Relaxed structures from a DFT study of Bi on As's site at the Ga core of the 30° Shockley partial in GaAs (F-43m)

They can include metastable forms and reference structures, such as a clean host or a free molecule. Learned potentials proposed many of the starting structures, and made any amorphous part.

The defect in the dipole's cell (As287BiGa288, charge +2), relaxed in r2SCAN:
576
Lattice="21.4436 -19.6645 0.9696 20.3312 19.6645 -0.8532 0 0 16.0337" pbc="T T T"
As 12.504 9.377 -0.344
Ga 28.722 10.223 -0.291
As 17.196 6.129 -0.182
Ga 26.445 6.953 -0.192
As 19.488 9.395 -0.166
As 26.422 9.398 -0.207
Ga 14.831 10.205 -0.234
Ga 21.802 10.209 -0.158
As 14.857 12.671 -0.212
Ga 24.114 13.48 -0.154
As 21.908 2.851 -0.064
Ga 17.261 3.678 -0.115
Ga 24.204 3.677 -0.081
As 24.146 6.126 -0.146
Ga 19.513 6.941 -0.149
As 21.805 12.663 -0.128
Ga 17.191 13.482 -0.139
As 24.139 15.932 -0.082
As 17.274 15.94 -0.047
Ga 19.599 16.779 -0.026
As 12.972 -0.46 0.142
Ga 15.218 0.409 0.055
Ga 22.029 0.401 0.053
Ga 12.989 -2.919 0.285
Ga 26.812 -2.874 0.276
As 29.289 -6.955 0.414
Ga 10.73 -6.304 0.466
Ga 31.617 -6.104 0.513
As 10.759 -3.897 0.473
As 31.645 -3.612 0.469
As 8.394 -7.01 0.591
Ga 6.102 -2.903 0.715
Ga 34.008 -2.803 0.857
As 6.139 -0.43 0.852
Ga 3.902 0.441 0.955
As 41.212 -0.42 1.081
Ga 38.925 0.422 1.138
As 34.145 -0.351 1.232
As 4.223 2.882 1.197
Ga 6.585 3.68 1.264
As 6.638 6.138 1.368
Ga 34.487 3.776 1.505
As 34.529 6.209 1.534
Ga 8.984 6.916 1.559
Ga 11.331 10.233 1.624
As 11.43 2.801 1.683
As 32.189 3.011 1.69
As 13.695 6.115 1.728
Ga 29.892 7.022 1.691
As 29.888 9.452 1.699
As 9.582 -0.624 1.762
Ga 13.748 3.661 1.802
As 27.609 6.159 1.807
Ga 16.019 6.938 1.807
As 16.004 9.395 1.782
As 22.959 9.392 1.843
Ga 18.328 10.209 1.837
Ga 25.265 10.211 1.806
As 25.262 12.658 1.832
As 18.433 2.855 1.914
As 25.367 2.862 1.929
Ga 20.741 3.673 1.928
Ga 27.648 3.712 1.89
As 20.678 6.124 1.865
Ga 22.986 6.941 1.859
As 18.343 12.665 1.867
Ga 20.663 13.486 1.887
As 30.033 -0.411 2.007
As 20.72 15.942 1.969
Ga 23.034 16.775 1.952
As 16.284 -0.418 2.114
As 23.2 -0.422 2.069
Ga 11.768 0.39 2.076
Ga 18.58 0.408 2.074
Ga 25.486 0.411 2.051
As 18.735 -16.783 2.196
Ga 21.051 -15.953 2.165
As 21.11 -13.5 2.245
As 21.029 -3.688 2.198
Ga 16.41 -2.869 2.216
Ga 23.333 -2.873 2.209
Ga 16.505 -12.655 2.307
Ga 23.432 -12.685 2.258
As 16.504 -10.211 2.331
As 23.45 -10.23 2.289
Ga 18.815 -9.401 2.289
Ga 25.775 -9.422 2.335
As 18.788 -6.951 2.273
As 25.763 -6.964 2.312
Ga 14.158 -6.153 2.35
Ga 21.099 -6.139 2.26
As 14.118 -3.703 2.305
As 28.039 -3.688 2.302
Ga 28.086 -6.147 2.388
Ga 9.558 -3.011 2.405
Ga 30.357 -2.837 2.366
Ga 32.16 0.666 2.37
As 30.451 -10.27 2.488
Ga 11.875 -9.428 2.466
As 11.863 -6.99 2.494
As 32.796 -6.952 2.546
Ga 7.234 -6.201 2.611
Ga 35.136 -6.16 2.748
As 7.253 -3.759 2.665
Ga 7.491 0.41 2.742
As 35.198 -3.695 2.83
Ga 37.555 -2.89 2.923
As 2.834 -0.426 2.963
Ga 0.554 0.424 3.015
As 37.784 -0.433 3.121
Ga 35.508 0.384 3.197
As 7.798 2.822 3.257
As 35.622 2.867 3.442
Ga 10.173 3.576 3.609
As 10.166 6.061 3.595
Ga 33.377 7.01 3.556
Ga 31.072 3.865 3.7
As 31.05 6.275 3.684
Ga 12.495 6.916 3.702
As 12.498 9.392 3.652
Ga 28.73 10.238 3.722
As 14.932 2.844 3.847
As 17.192 6.122 3.828
Ga 26.448 6.97 3.812
As 19.491 9.393 3.843
As 26.426 9.415 3.802
Ga 14.829 10.208 3.772
As 14.851 12.673 3.793
As 21.911 2.856 3.945
As 28.835 2.875 3.859
Ga 17.254 3.668 3.899
Ga 24.206 3.682 3.924
As 24.152 6.133 3.863
Ga 19.511 6.938 3.862
Ga 21.806 10.212 3.851
As 21.818 12.668 3.88
Ga 17.183 13.481 3.872
Ga 24.131 13.489 3.855
As 24.187 15.947 3.925
Ga 28.904 0.397 4.022
As 17.243 15.939 3.955
Ga 19.572 16.774 3.982
As 19.765 -0.417 4.075
As 26.627 -0.422 4.081
Ga 15.063 0.403 4.089
Ga 22.053 0.408 4.064
As 22.19 -16.782 4.161
Ga 24.52 -15.954 4.177
Ga 17.587 -15.95 4.215
As 17.572 -3.69 4.219
As 24.521 -3.695 4.228
Ga 19.868 -2.868 4.191
As 12.738 -0.438 4.198
As 17.645 -13.496 4.29
As 24.588 -13.5 4.265
Ga 19.958 -12.677 4.257
Ga 26.92 -12.691 4.331
As 19.968 -10.223 4.289
Ga 15.352 -9.402 4.347
Ga 22.285 -9.411 4.289
As 15.329 -6.958 4.339
As 22.264 -6.957 4.273
Ga 17.633 -6.139 4.279
Ga 24.583 -6.149 4.299
Ga 12.943 -2.885 4.298
Ga 26.834 -2.871 4.265
As 13.05 -10.227 4.435
As 26.952 -10.229 4.352
As 29.298 -6.943 4.414
As 31.662 -3.594 4.405
Ga 29.286 -9.42 4.463
Ga 10.671 -6.134 4.485
Ga 31.627 -6.084 4.507
As 10.639 -3.658 4.498
As 8.383 -6.985 4.604
Ga 6.175 -2.906 4.719
Ga 34.044 -2.857 4.835
As 6.412 -0.442 4.813
Ga 4.086 0.415 4.932
Ga 32.255 0.659 4.868
As 41.166 -0.426 5.107
As 34.382 -0.432 5.22
Ga 38.892 0.423 5.162
As 4.25 2.87 5.196
Ga 6.599 3.671 5.256
As 6.648 6.132 5.364
Ga 34.518 3.777 5.46
As 34.541 6.21 5.532
As 32.238 2.987 5.636
Ga 8.989 6.916 5.559
Ga 11.33 10.235 5.626
As 11.388 2.777 5.713
As 13.683 6.097 5.731
Ga 29.893 7.025 5.706
As 29.889 9.455 5.715
Ga 13.727 3.636 5.815
Ga 27.653 3.711 5.83
As 27.61 6.158 5.805
Ga 16.01 6.929 5.814
As 16 9.39 5.787
Ga 18.325 10.205 5.843
Ga 25.263 10.207 5.818
As 25.256 12.652 5.85
As 18.438 2.856 5.922
As 25.372 2.862 5.932
Ga 20.744 3.674 5.936
As 20.679 6.125 5.874
Ga 22.986 6.941 5.866
As 22.957 9.391 5.853
As 18.344 12.662 5.871
Ga 20.665 13.486 5.891
Ga 23.04 16.782 5.943
As 30.252 -0.345 5.984
As 20.726 15.942 5.961
As 16.306 -0.423 6.066
As 23.201 -0.42 6.092
Ga 18.595 0.409 6.052
Ga 25.488 0.412 6.067
As 18.728 -16.781 6.199
Ga 21.045 -15.949 6.174
As 21.032 -3.686 6.207
Ga 16.411 -2.873 6.213
Ga 23.336 -2.871 6.205
As 21.108 -13.496 6.253
Ga 16.514 -12.652 6.307
Ga 23.429 -12.676 6.267
As 16.508 -10.207 6.342
As 23.453 -10.221 6.296
Ga 18.818 -9.398 6.298
Ga 25.78 -9.413 6.344
As 25.775 -6.952 6.317
As 18.79 -6.949 6.287
Ga 14.163 -6.156 6.344
Ga 21.1 -6.138 6.271
As 14.12 -3.707 6.285
As 28.069 -3.664 6.292
Ga 30.391 -2.793 6.298
Ga 11.627 0.377 6.271
Ga 11.875 -9.429 6.436
As 11.865 -6.993 6.434
Ga 28.101 -6.13 6.385
As 30.452 -10.271 6.492
As 32.793 -6.948 6.548
Ga 7.228 -6.213 6.636
Ga 9.525 -3.01 6.625
As 7.228 -3.775 6.715
Ga 35.135 -6.173 6.763
As 35.193 -3.709 6.846
Ga 37.546 -2.89 6.938
As 2.863 -0.417 6.91
Ga 7.348 0.431 6.942
Ga 0.575 0.424 6.984
As 37.759 -0.428 7.165
Ga 35.502 0.458 7.209
As 9.515 -0.618 7.254
As 7.759 2.847 7.284
As 35.627 2.909 7.438
Ga 33.379 7.024 7.547
Ga 10.15 3.592 7.63
Ga 31.069 3.781 7.637
As 10.156 6.069 7.605
As 12.505 9.374 7.644
As 31.074 6.215 7.676
Ga 12.494 6.906 7.703
Ga 28.722 10.223 7.737
As 28.811 2.92 7.845
As 17.195 6.13 7.835
Ga 26.447 6.951 7.817
As 26.423 9.397 7.812
Ga 14.831 10.203 7.781
As 14.858 12.669 7.804
Ga 28.99 0.488 7.924
As 14.95 2.846 7.854
Ga 17.259 3.68 7.903
Ga 24.208 3.678 7.926
As 24.148 6.128 7.873
Ga 19.512 6.943 7.87
As 19.487 9.395 7.853
Ga 21.801 10.21 7.86
As 21.805 12.663 7.891
Ga 17.191 13.481 7.877
Ga 24.114 13.481 7.865
As 17.275 15.941 7.948
As 24.138 15.933 7.936
As 21.911 2.853 7.954
Ga 19.601 16.778 7.983
As 19.732 -0.414 8.091
As 26.714 -0.41 8.06
Ga 15.215 0.409 8.073
Ga 22.033 0.403 8.078
As 22.194 -16.782 8.161
Ga 24.527 -15.957 8.176
Ga 17.607 -15.941 8.223
As 17.563 -3.683 8.23
As 24.52 -3.687 8.223
Ga 19.866 -2.865 8.2
Ga 26.828 -2.868 8.241
As 12.97 -0.46 8.159
As 17.649 -13.489 8.296
As 24.589 -13.503 8.264
Ga 19.963 -12.673 8.266
Ga 26.925 -12.704 8.333
As 19.974 -10.22 8.297
Ga 22.29 -9.407 8.297
As 15.316 -6.951 8.35
As 22.273 -6.953 8.28
Ga 17.624 -6.134 8.289
Ga 24.592 -6.143 8.304
Ga 12.989 -2.919 8.305
As 13.031 -10.201 8.44
As 26.952 -10.238 8.358
Ga 15.344 -9.399 8.354
As 29.291 -6.953 8.416
As 31.635 -3.606 8.359
Ga 29.285 -9.433 8.471
Ga 10.73 -6.303 8.486
Ga 31.616 -6.104 8.514
As 10.759 -3.896 8.493
As 8.394 -7.01 8.615
Ga 6.102 -2.902 8.734
Ga 34 -2.891 8.836
As 6.138 -0.43 8.872
Ga 3.901 0.44 8.977
As 41.212 -0.422 9.112
As 34.282 -0.423 9.169
Ga 38.927 0.424 9.17
As 4.22 2.88 9.215
Ga 6.583 3.677 9.28
As 6.636 6.133 9.384
Ga 34.548 3.798 9.465
As 34.538 6.224 9.53
Ga 32.211 0.674 9.576
Ga 8.982 6.911 9.574
Ga 11.341 10.199 9.619
As 11.429 2.803 9.7
As 32.23 3.052 9.67
As 13.691 6.119 9.739
Ga 29.909 6.993 9.701
As 29.896 9.43 9.719
As 9.583 -0.625 9.779
Ga 13.745 3.665 9.816
As 27.617 6.153 9.817
Ga 16.016 6.939 9.824
As 16.001 9.397 9.8
Ga 25.265 10.208 9.823
As 18.432 2.856 9.931
As 25.374 2.859 9.938
Ga 20.741 3.674 9.944
Ga 27.65 3.708 9.858
As 20.676 6.125 9.882
Ga 22.984 6.942 9.874
As 22.958 9.392 9.861
Ga 18.324 10.21 9.854
As 18.341 12.668 9.885
As 25.261 12.657 9.851
Ga 20.661 13.487 9.905
As 30.1 -0.351 10.021
Ga 25.533 0.411 10.049
As 20.714 15.943 9.985
Ga 23.03 16.774 9.97
As 16.281 -0.418 10.133
As 23.235 -0.419 10.083
Ga 11.767 0.392 10.092
Ga 18.577 0.408 10.092
As 18.737 -16.78 10.209
Ga 21.055 -15.951 10.182
As 21.046 -3.683 10.212
Ga 16.41 -2.869 10.235
Ga 23.356 -2.87 10.217
Ga 30.293 -2.798 10.194
As 21.111 -13.498 10.261
Ga 23.433 -12.684 10.274
Ga 16.52 -12.649 10.314
As 16.509 -10.206 10.345
As 23.452 -10.227 10.304
Ga 18.82 -9.397 10.303
Ga 25.777 -9.421 10.35
As 25.77 -6.959 10.326
As 18.794 -6.947 10.289
Ga 21.106 -6.135 10.275
As 14.118 -3.705 10.323
As 28.011 -3.681 10.279
Ga 14.158 -6.156 10.367
Ga 28.099 -6.153 10.392
Ga 9.557 -3.011 10.423
As 30.449 -10.278 10.504
Ga 11.877 -9.434 10.48
As 11.863 -6.995 10.511
As 32.807 -6.997 10.535
Ga 7.233 -6.2 10.631
As 7.252 -3.758 10.684
Ga 35.137 -6.172 10.771
As 35.23 -3.697 10.833
Ga 7.493 0.409 10.759
Ga 37.571 -2.895 10.919
As 2.829 -0.426 10.986
Ga 0.549 0.422 11.042
As 37.724 -0.423 11.144
Ga 35.471 0.496 11.201
As 7.797 2.82 11.274
As 35.625 2.935 11.453
Ga 10.171 3.576 11.626
As 10.165 6.06 11.613
Ga 33.391 6.995 11.568
Ga 31.038 3.796 11.71
As 31.072 6.22 11.699
Ga 12.495 6.912 11.719
As 12.496 9.386 11.67
Ga 28.733 10.229 11.736
As 17.189 6.122 11.845
Ga 26.451 6.962 11.825
As 26.428 9.407 11.817
Ga 14.825 10.206 11.792
As 14.851 12.675 11.817
As 14.929 2.847 11.864
As 28.798 2.902 11.882
Ga 17.252 3.669 11.915
Ga 24.208 3.68 11.935
As 24.153 6.13 11.877
Ga 19.508 6.939 11.878
As 19.488 9.394 11.86
Ga 21.804 10.212 11.868
As 21.816 12.668 11.897
Ga 17.183 13.489 11.889
Ga 24.129 13.489 11.871
As 24.183 15.946 11.942
As 21.914 2.854 11.957
As 17.238 15.949 11.974
Ga 19.568 16.774 12
As 19.769 -0.419 12.085
As 26.679 -0.42 12.094
Ga 15.059 0.405 12.106
Ga 22.06 0.405 12.069
Ga 28.942 0.468 12.053
As 22.185 -16.784 12.18
Ga 24.515 -15.959 12.195
Ga 17.616 -15.933 12.232
As 17.578 -3.691 12.235
As 24.537 -3.688 12.245
Ga 19.878 -2.869 12.205
As 12.734 -0.439 12.214
As 17.648 -13.483 12.307
As 24.579 -13.508 12.282
Ga 19.964 -12.671 12.275
Ga 26.911 -12.708 12.348
As 19.971 -10.218 12.305
Ga 22.29 -9.407 12.306
As 22.271 -6.952 12.289
Ga 17.634 -6.141 12.295
Ga 24.592 -6.146 12.316
Ga 12.941 -2.886 12.315
Ga 26.856 -2.872 12.283
As 26.934 -10.251 12.369
As 13.05 -10.239 12.449
Ga 15.353 -9.408 12.363
As 15.329 -6.963 12.355
As 29.266 -6.992 12.434
Bi 31.658 -3.603 12.398
Ga 29.263 -9.458 12.481
Ga 31.625 -6.286 12.535
Ga 10.671 -6.139 12.502
As 10.638 -3.662 12.515
As 8.384 -6.991 12.619
Ga 6.171 -2.904 12.735
As 6.413 -0.441 12.83
Ga 34.188 -2.826 12.886
Ga 4.088 0.414 12.949
As 41.135 -0.423 13.125
As 34.317 -0.368 13.211
Ga 38.851 0.429 13.191
As 4.25 2.869 13.213
Ga 6.599 3.668 13.275
As 6.646 6.127 13.382
Ga 34.541 3.786 13.51
As 34.536 6.215 13.561
Ga 8.987 6.911 13.579
Ga 32.208 0.654 13.697
As 11.387 2.779 13.731
As 32.222 3.04 13.711
Ga 29.9 7.002 13.723
As 29.893 9.437 13.723
Ga 11.338 10.204 13.665
Ga 13.726 3.64 13.834
As 13.68 6.102 13.754
As 27.609 6.159 13.826
Ga 16.008 6.929 13.832
As 15.998 9.39 13.806
Ga 25.263 10.204 13.832
As 18.438 2.855 13.936
As 25.361 2.858 13.949
Ga 27.634 3.717 13.891
As 20.679 6.123 13.888
Ga 22.986 6.939 13.881
As 22.957 9.389 13.868
Ga 18.323 10.206 13.859
As 18.343 12.665 13.888
As 25.256 12.65 13.864
Ga 20.663 13.487 13.908
Ga 20.745 3.673 13.95
As 20.72 15.944 13.981
Ga 23.036 16.781 13.961
As 16.305 -0.424 14.079
As 23.201 -0.424 14.096
As 30.102 -0.386 14.12
Ga 18.595 0.407 14.062
Ga 25.487 0.409 14.078
As 18.719 -16.778 14.226
Ga 21.042 -15.95 14.194
As 21.039 -3.687 14.224
Ga 16.412 -2.874 14.226
Ga 23.347 -2.874 14.228
As 21.103 -13.497 14.272
Ga 16.516 -12.653 14.332
Ga 23.426 -12.68 14.285
As 23.448 -10.225 14.315
Ga 18.818 -9.4 14.316
As 25.769 -6.959 14.338
As 18.79 -6.95 14.303
Ga 21.102 -6.139 14.287
As 14.12 -3.71 14.3
Ga 11.629 0.379 14.288
As 16.506 -10.209 14.361
Ga 25.774 -9.42 14.363
As 11.866 -7.001 14.45
Ga 14.163 -6.16 14.36
Ga 28.098 -6.152 14.418
As 28.018 -3.681 14.352
As 30.45 -10.279 14.512
Ga 11.877 -9.439 14.453
Ga 30.318 -2.832 14.52
As 32.802 -6.992 14.6
Ga 7.227 -6.213 14.648
Ga 9.524 -3.01 14.64
As 7.227 -3.775 14.729
Ga 35.134 -6.164 14.783
As 35.222 -3.691 14.918
As 2.861 -0.417 14.921
Ga 37.562 -2.885 14.978
Ga 0.572 0.424 14.992
Ga 7.352 0.43 14.959
As 37.69 -0.416 15.186
As 9.518 -0.618 15.27
Ga 35.417 0.487 15.323
As 7.76 2.847 15.302
As 35.613 2.93 15.5
Ga 10.151 3.592 15.649
As 10.157 6.07 15.625
Ga 33.373 7.017 15.59
As 31.062 6.222 15.71
Ga 12.494 6.908 15.734
Ga 31.038 3.791 15.76
As 14.951 2.846 15.871
As 28.782 2.919 15.898
As 19.729 -0.416 16.102
As 26.643 -0.42 16.093
Ga 28.895 0.486 16.069
As 22.194 -16.783 16.178
Ga 24.526 -15.958 16.192
As 17.562 -3.685 16.244
Ga 19.865 -2.867 16.214
Ga 17.601 -15.938 16.254
As 17.645 -13.488 16.322
As 24.588 -13.504 16.282
Ga 19.959 -12.674 16.287
Ga 26.924 -12.705 16.35
As 19.97 -10.222 16.316
Ga 22.286 -9.411 16.317
As 22.267 -6.958 16.299
Ga 17.622 -6.136 16.305
Ga 24.585 -6.149 16.326
As 24.507 -3.694 16.262
As 26.95 -10.24 16.376
Ga 15.341 -9.401 16.375
As 15.314 -6.954 16.366
As 13.029 -10.205 16.461
Ga 29.284 -9.433 16.489
